BaFe₂Si₂N (I4/mmm)
functional: HSE
remark: doubtful
bulk modulus B: 62 GPa

SrSbS₂Cl (C2/m)
functional: GGA-PBEsol
bulk modulus B: 27 GPa

Heusler MgPd₂Sb
functional: GGA-PBEsol
bulk modulus B: 123 GPa

Ca₂PtPd (Fm3̄m)
functional: GGA-PBEsol
bulk modulus B: 73 GPa

NbSi₃CGe₃ (R3m)
functional: GGA-PBEsol
bulk modulus B: 100 GPa

CaIr₂SiP (I4mm)
functional: PET-OMat-S (machine-learned potential)
bulk modulus B: 148 GPa

LaYP₂ (P4/mmm)
functional: r²SCAN
bulk modulus B: 81 GPa

Hf₂MoVN₂ (Pm)
functional: GGA-PBEsol
bulk modulus B: 240 GPa

Ag₂GaBO₄ (I4̄)
functional: GGA-PBEsol
bulk modulus B: 153 GPa

Ta₃NbCN₃ (Pm)
functional: PET-OMAD-S (machine-learned potential)
bulk modulus B: 302 GPa

AgMn₂GaTe₄ (I4̄2m)
functional: GGA-PBEsol
bulk modulus B: 45 GPa

MnPt₅ (Cmmm)
functional: SevenNet-0 (machine-learned potential)
bulk modulus B: 204 GPa

MoGeO₂ (C2/m)
functional: rVV10
bulk modulus B: 132 GPa

BaIrGe₂ (R3̄m)
functional: DFT-LDA
bulk modulus B: 94 GPa

SnHfSi₂O₈ (Cmmm)
functional: GGA-PBEsol
bulk modulus B: 249 GPa

BaSrCuAs₂ (Cmc2₁)
functional: PET-OMat-S (machine-learned potential)
remark: doubtful: it relaxed to a cell whose proportions differ from the given one's by over 8%
bulk modulus B: 34 GPa

BaLa2Ag (P4mm)
functional: PET-MAD-S 1.6 (machine-learned potential)
bulk modulus B: 24 GPa

LiLaScCd (F4̄3m)
functional: HSE03
bulk modulus B: 44 GPa

TaNiP (P6₃/mmc)
functional: GGA-PBEsol
bulk modulus B: 243 GPa

Fr₂S₃ (Cmc2₁)
functional: GGA-PBEsol
bulk modulus B: 12 GPa

Al4P2AsSb (P3m1)
functional: PET-OMat-S (machine-learned potential)
bulk modulus B: 66 GPa

ordered Y₂CS₀.₅Se₀.₅ (P6̄m2)
functional: PET-OMAD-S (machine-learned potential)
bulk modulus B: 104 GPa

ordered Cd₀.₂₅Hg₀.₇₅S₀.₇₅Te₀.₂₅ (Pmn2₁)
functional: PET-OMat-S (machine-learned potential)
bulk modulus B: 45 GPa

CaCu₂Sn₂ (C2/m)
functional: HSE
bulk modulus B: 64 GPa

GaAsO4 (I-4)
functional: GGA-PBEsol
bulk modulus B: 24 GPa

MgSnP2O8 (C2/m)
functional: PET-OMAD-S (machine-learned potential)
bulk modulus B: 81 GPa

Zr₂NbNi₂ (Immm)
functional: GGA-PBEsol
bulk modulus B: 154 GPa

MoSi2C3 (I-4m2)
functional: GGA-PBEsol
bulk modulus B: 220 GPa

V₂Ru (P3̄m1)
functional: HSE
bulk modulus B: 270 GPa

ZrAgInAl (Pmmm)
functional: PET-MAD-S 1.6 (machine-learned potential)
bulk modulus B: 91 GPa

L21 ScCu₂In
functional: PET-OMAD-S (machine-learned potential)
bulk modulus B: 101 GPa

SrCa₂LaNi (P4/mmm)
functional: HSE
bulk modulus B: 27 GPa